Calculated properties

We ran PBE on Au4N3BrCl2 (space group C2, No. 5) and found that its mean distance from Cl to its 2 nearest neighbours is 2.463 Å and its mean distance from Br to its 2 nearest neighbours is 2.626 Å.

When ordered Zr0.5Hf0.5Br2Cl (space group C2/m, No. 12) is calculated with rev-vdW-DF2, the mean distance from Cl to its 2 nearest neighbours is 2.533 Å and the mean distance from Br to its 2 nearest neighbours is 2.686 Å.